{"compound": "B₂CuIr₅Mg₂", "space_group": "P4/mbm, tetragonal", "method": "r²SCAN", "volume-normalized absorption cross section of a small nanosphere in water (400–700 nm) [μm²/μm³]": 18, "volume-normalized absorption cross section of a small nanosphere in water (700–1350 nm) [μm²/μm³]": 5.0}